With r²SCAN, we obtain for CrPd2Zn (space group Fmmm) a total magnetic moment per atom of 0.0 μB per atom.

With r²SCAN, we obtain for Rb2MnCl4 (dirubidium manganese tetrachloride) (space group I4/mmm, tetragonal) a total magnetic moment per atom of 0.0 μB per atom.